DFT results

At the rVV10 level, N(S) (site 1 of 4) in WMo2SnS8 (space group P-6m2, #187) (1 in 24) shows a substitutional energy of 1.8 eV. At the HSE06 level, Ge substituting for Cu in chalcopyrite CuBSe2 (space group I-42d) (1 in 10) shows a calculated max. energy gap near E_F of 0.867 eV, a calculated electronic gap between occupied and empty levels of 0.381 eV, a total magnetization of the cell of 1 μ_B and a maximum site-projected spin moment of 0.250 μ_B. According to r2SCAN+SOC, a neutral Nb vacancy (next to 1 Ga, 2 Nb and 3 Sn) in Nb10Ga3Sn3 (space group P1) (32-atom cell) has an average DOS within approximately ±0.4 eV of the Fermi level of 0.582 states/eV per atom. According to r2SCAN+SOC, In2Ga2N3As (space group Cm, #8) has an average DOS within approximately ±0.4 eV of the Fermi level of 0.101 states/eV per atom. At the PBEsol level, Pt2FeNi2Si2 (space group C2/m, #12) shows an energy relative to the composition-weighted average of Pt2Ni3Si2 and Pt2Fe3Si2 in their C2/m forms of 28.97 meV/atom, a polycrystalline Poisson's ratio ν (Hill average) of 0.349, a v_L (polycrystal) of 5.026 km/s, a v_t (polycrystal) of 2.420 km/s and an elastic-constant Debye temperature T_D of 351.0 K. According to PBEsol, Te substituting for Br (5-fold site) in K2NiBr5 (space group I4mm) (1 in 20) has a total magnetization of the cell of 3 μ_B and a maximum site-projected spin moment of 0.691 μ_B. At the HSE06 level, a neutral K vacancy in K2CuPbN6O12 (space group Fmmm) (44-atom cell) shows a total magnetization of the cell of 3 μ_B. At the HISS level, the (010) ordered LiBr0.5I0.5 surface (space group Cm, #8) (8.6 Å film) shows a calculated minimum direct band gap of 5.929 eV.